{"compound": "w-AlN", "system": "Co incorporated on the Al sublattice, charge 0, spin 2, about Cs symmetry, nucleus: Al with 4 N at 1.88 to 1.90 Å, 3.12 Å from the atom with the most spin, mean of 2 alike", "method": "HSE06 hybrid DFT", "remark": "the isotropic part lacks core polarization", "²⁷Al isotropic hyperfine coupling constant [MHz]": 1.28, "b(²⁷Al) = (A_∥ − A_iso)/2 [MHz]": 0.65}
{"compound": "theta-Al2O3", "system": "Hf incorporated on the Al sublattice neighboring a H interstitial defect, charge -1, spin 1/2, on the Al site with 6 O at a mean 1.93 Å, about Cs symmetry, nucleus: Al with 6 O at 1.86 to 2.06 Å, 3.13 Å from the atom with the most spin, mean of 2 alike", "method": "PBEsol on HSE06 geometries", "remark": "the isotropic part lacks core polarization", "²⁷Al isotropic hyperfine coupling constant [MHz]": 30.0, "b(²⁷Al) = (A_∥ − A_iso)/2 [MHz]": 0.95}